Calculated properties

cubic iron (Fe) (space group Fm3̄m, cubic) was studied in LDA, where its density of states N(E) averaged over approximately E_F ± 0.2 eV equals 1.677 states/eV per atom and its mean magnitude of the group velocity on the Fermi surface equals 3.673 10⁵ m/s.

Within LDA, V3Si2 (space group P4/mbm) is found to have a density of states N(E) averaged over approximately E_F ± 0.2 eV of 0.909 states/eV per atom.

hexagonal ScCuIn (space group P6̄2m, hexagonal) was studied in LDA, where its density of states N(E) averaged over approximately E_F ± 0.2 eV equals 0.441 states/eV per atom.

tetragonal NiAl₄ (space group I4/mmm, tetragonal) was studied in optB86b-vdW, where its density of states N(E) averaged over approximately E_F ± 0.2 eV equals 0.334 states/eV per atom.

Within HSE06, Cs4CaF5 (space group I4/m) is found to have a density of states N(E) averaged over approximately E_F ± 0.2 eV of 0.121 states/eV per atom.

Within r2SCAN+SOC, the (110) surface of La4Pd2Sn5 (space group C2/m) (8.6 Å film) is found to have a density of states N(E) averaged over approximately E_F ± 0.2 eV of 0.583 states/eV per atom.

Within r2SCAN+D3(BJ)-ATM, the tetragonal Sc₃Ir₂Zn(1 0 1) surface (space group P4/mmm, tetragonal) (d_slab = 6.1 Å) (remark: doubtful) is found to have a density of states N(E) averaged over approximately E_F ± 0.2 eV of 0.967 states/eV per atom.

Within PBEsol+SOC, tetragonal Ir₂CoZn (space group I4̄m2, tetragonal) is found to have a density of states N(E) averaged over approximately E_F ± 0.2 eV of 0.893 states/eV per atom.

Within EV93, the tetragonal Rh₅Zn(1 0 1) surface (space group P4/mmm, tetragonal) (d_slab = 10.5 Å) is found to have a density of states N(E) averaged over approximately E_F ± 0.2 eV of 1.405 states/eV per atom.

Within LDA, the hexagonal Pd₂Sn₃(0001) surface (space group P6₃/mmc, hexagonal) (d_slab = 19.5 Å) is found to have a density of states N(E) averaged over approximately E_F ± 0.2 eV of 0.424 states/eV per atom.

Within r2SCAN, the tetragonal Mo₅Ir₄Rh(1 1 0) surface (space group P4/mmm, tetragonal) (d_slab = 3.9 Å) is found to have a density of states N(E) averaged over approximately E_F ± 0.2 eV of 0.849 states/eV per atom.

A film, in (010) orientation, of Nb₅Ni (thickness ≈ 13 Å, indexed as {110} in the underlying cubic cell) was studied in MGGAC, where its density of states N(E) averaged over approximately E_F ± 0.2 eV equals 1.161 states/eV per atom.

Within HSE06, the orthorhombic V₃Mo₂Ru(0 1 0) surface (space group Cmmm, orthorhombic) (d_slab = 12.8 Å) is found to have a density of states N(E) averaged over approximately E_F ± 0.2 eV of 0.532 states/eV per atom.

Within LDA, tetragonal La₂NiAl₄Ge₂ (space group I4/mmm, tetragonal) is found to have a density of states N(E) averaged over approximately E_F ± 0.2 eV of 0.479 states/eV per atom.

A sheet of Ti2Sn2SSe7 (space group Cm) (2 layers) was studied in r2SCAN+D3(BJ), where its density of states N(E) averaged over approximately E_F ± 0.2 eV equals 0.184 states/eV per atom.

the orthorhombic Y₂Ge₅(1 0 0) surface (space group Pmmn, orthorhombic) (d_slab = 9.7 Å) was studied in PBEsol, where its density of states N(E) averaged over approximately E_F ± 0.2 eV equals 0.477 states/eV per atom.